Calculated properties

formula	symmetry	functional	remark	result
Zr3SnO8	P-43m	DFT (r2SCAN)	-	κ_lat along the a axis at room temperature from the phonon Boltzmann equation in r2SCAN 4.17 W/m·K; κ_lat,b (300 K, BTE, r2SCAN) 4.17 W/m·K; r2SCAN BTE lattice thermal conductivity along c at room temperature 4.17 W/m·K; r2SCAN BTE mean free path Λ50 at 50% thermal conductivity accumulation at room temperature 6.3 nm; direction-averaged phonon thermal conductivity of the isotopically pure crystal at room temperature from the Boltzmann transport equation with r2SCAN 4.19 W/m·K; relative weight of four-phonon processes in the scattering of heat-conducting phonons at room temperature (r2SCAN Boltzmann transport) 11.3 %
CrRh₃O₆	R3̄, #148	DFT (r2SCAN)	without scattering by spins	κ_lat along the a axis at room temperature from the phonon Boltzmann equation in r2SCAN 46.75 W/m·K; κ_lat,b (300 K, BTE, r2SCAN) 46.75 W/m·K; r2SCAN BTE lattice thermal conductivity along c at room temperature 44.79 W/m·K; direction-averaged phonon thermal conductivity of the isotopically pure crystal at room temperature from the Boltzmann transport equation with r2SCAN 46.19 W/m·K; maximum directional lattice thermal conductivity at room temperature from the Boltzmann transport equation with r2SCAN 46.75 W/m·K
stannite-type Cu₂HgGeS₄	-	DFT (r2SCAN)	-	κ_lat along the a axis at room temperature from the phonon Boltzmann equation in r2SCAN 2.12 W/m·K; κ_lat,b (300 K, BTE, r2SCAN) 2.12 W/m·K; r2SCAN BTE lattice thermal conductivity along c at room temperature 1.14 W/m·K; r2SCAN BTE mean free path Λ50 at 50% thermal conductivity accumulation at room temperature 52.6 nm; direction-averaged phonon thermal conductivity of the isotopically pure crystal at room temperature from the Boltzmann transport equation with r2SCAN 1.80 W/m·K; relative weight of four-phonon processes in the scattering of heat-conducting phonons at room temperature (r2SCAN Boltzmann transport) 28.2 %
Cd₃O₂S	Cc, #9	DFT (r2SCAN)	-	κ_lat along the a axis at room temperature from the phonon Boltzmann equation in r2SCAN 3.96 W/m·K; κ_lat,b (300 K, BTE, r2SCAN) 3.50 W/m·K; r2SCAN BTE lattice thermal conductivity along c at room temperature 4.02 W/m·K; r2SCAN BTE mean free path Λ50 at 50% thermal conductivity accumulation at room temperature 25.8 nm; direction-averaged phonon thermal conductivity of the isotopically pure crystal at room temperature from the Boltzmann transport equation with r2SCAN 3.87 W/m·K; relative weight of four-phonon processes in the scattering of heat-conducting phonons at room temperature (r2SCAN Boltzmann transport) 17.6 %